Calculated properties

formula	case	method	remark	result
reaction Al(Me-amd)(CH3)2* → Al(Me-amd)(CH3)* + CH3* on Ru(0001)	Me-amd: N,N'-dimethylacetamidinate	rev-vdW-DF2	this method puts whole depositions too far uphill; a bond is so stretched that an adsorbate may be little more than its pieces	ΔE_rxn (species adsorbed separately) -0.53 eV
CH3CH* + O* -> CH3C* + OH* on Mo (321)	-	r2SCAN+rVV10//rev-vdW-DF2	not checked against measurements	ΔE_rxn (species adsorbed separately) 0.02 eV
a-SiO2 slab with 4.1 surface OH per nm²	reaction O-H* + Hf(MeCp)2Me2 → O-Hf(MeCp)2Me* + CH4 (Hf(MeCp)2Me2 = dimethylbis(methylcyclopentadienyl)hafnium), 1.45 nm² surface unit cell	ωB97M-V//r2SCAN+rVV10	not checked against measurements; one patch of a glass that a learned potential made; the slab has a lower form	final-state energy with products adsorbed, relative to reactants at infinite separation -2.82 eV; overall reaction energy, separated reactants to separated products -2.64 eV; by-product desorption energy 0.19 eV